Crystal & Space group & Theory & Result \\
\hline
Ba5(PO4)3F & P63/m & DFT (r2SCAN) & number of electrons in occupied 5p states per Ba atom 5.9; normalized first moment of the occupied Ba 5p projected density of states about the VBM -10.06 eV; number of electrons in occupied 3p states per P atom 1.1; normalized first moment of the occupied P 3p projected density of states about the VBM -4.33 eV; number of electrons in occupied 2p states per O atom 5.2; normalized first moment of the occupied O 2p projected density of states about the VBM -2.08 eV \\
Cs$_{2}$AgPdBr$_{5}$ & No. 123 & hybrid DFT (HSE06) & calculated VBM–CBM gap 1.1 eV \\
La$_{3}$RhAg$_{2}$ & No. 65 & DFT (r2SCAN) & mean interband ε″ (800–2500 nm) 28 \\
LiCu2BP2O8(OH)2 & C2/c & r2SCAN+U & heat of formation -2.0 eV/atom \\